Simulation summary

BEEF-vdW predicts that Fe3GaSi2 [P6/mmm, #191] has a volume of 13.6 Å³/atom.